DFT results

ordered Zr₀.₂₅Ti₀.₇₅O₂ (C222), (100) plane strained biaxially by +1.2% | GFN1-xTB (tight binding) | E_strain: 1.870 meV/atom | mean in-plane stress (negative in compression): 2.256 GPa
pyrite-type tin(IV) oxide (Pa3̄), (111) plane strained biaxially by +2% | rigid-ion Morse (force field) | E_strain: 11.05 meV/atom | mean in-plane stress (negative in compression): 7.655 GPa
BiTe (P-3m1), +1.6% biaxial strain in the (0001) plane, other dimensions held | GFN1-xTB (tight binding) | E_strain: 6.919 meV/atom | mean in-plane stress (negative in compression): 2.113 GPa
GeSi₂N₄ (Pm), [001] axis strained uniaxially by -3% | PET-OMAD-S+D3(BJ) (machine-learned potential) | E_strain: 7.654 meV/atom | axial stress under uniaxial loading (tensile positive): -7.223 GPa
Co₃Cu₂ (C2/m), (100) plane strained biaxially by +0.8% | MEAM (force field) | E_strain: 0.890 meV/atom | mean in-plane stress (negative in compression): 1.440 GPa
titanium(IV) oxide (P3₁21), +1% strain along the [112̄0] axis, no transverse cell relaxation | rigid-ion Morse (force field) | E_strain: 0.708 meV/atom | axial stress under uniaxial loading (tensile positive): 1.191 GPa
CdIn₂SnSb₄ (Cm), +1.5% (001) biaxial strain, out-of-plane dimension fixed | PET-OMAD-S (machine-learned potential) | E_strain: 4.871 meV/atom | mean in-plane stress (negative in compression): 1.408 GPa
dibismuth tritelluride, atomically thin sheet, in-plane εxx = εyy = +1% | SevenNet-l3i5 (machine-learned potential) | E_strain: 1.033 meV/atom | avg. in-plane σ2D (tension > 0): 0.480 N/m